Computed values

When TaTi3CN3 in P4mm is calculated with PET-OMat-S (machine-learned potential), the bulk modulus B0 is 274 GPa.
When HfSnPtS6 in P3m1 is calculated with LC-ωPBE, the calculated Eg (direct) is 6.869 eV.
When Ge4S2SeTe in No. 12 (on the lattice of Sn4S2SeTe) is calculated with DFT (r2SCAN), the mean distance to the closest neighbouring atom is 2.586 Å and the average distance from the Ge site to its 6 nearest neighbors is 3.014 Å.
When ZrTiAl6 in P-6m2 is calculated with PET-OMat-S (machine-learned potential) (remark: without LO-TO splitting), the top zone-centre optical mode is 343 cm⁻¹.
When Sc2MoC2 in No. 15 is calculated with DFT (r2SCAN), the crystal density is 4.962 g/cm³, the mean distance to the closest neighbouring atom is 2.127 Å, the lattice parameter a is 5.475 Å, the lattice constant b is 9.780 Å, the lattice parameter c is 5.489 Å and the lattice angle β of the conventional cell is 107.1 deg.
We ran DFT (r2SCAN) on AgBO2 in No. 9 (remark: doubtful: two programs disagree under PBEsol) and found that its lattice parameter a is 4.278 Å.
We ran MACE-MPA-0 (machine-learned potential) on Au2ZnGa2 in No. 164 and found that its cell volume per atom is 18.6 Å3/atom.
When MnFePtGa in No. 216 is calculated with DFT (r2SCAN) (remark: doubtful), the formation energy per atom is -0.34 eV/atom.
We ran RS-DDH on BiSbTe2Br2 in No. 6 and found that its calculated Eg (direct) is 1.523 eV.
When Zr4B2SnGe in P-6m2 (on the lattice of Nb4B2SnGe) is calculated with DFT-PBEsol, the calculated band gap is 0.00 eV.
When NiSe6I2 in No. 2 is calculated with r²SCAN+rVV10, the conduction-band effective mass is 0.67 mₑ.
We ran DFT-PBEsol on TbZnSn2 in No. 129 and found that its cell volume per atom is 22.3 Å3/atom.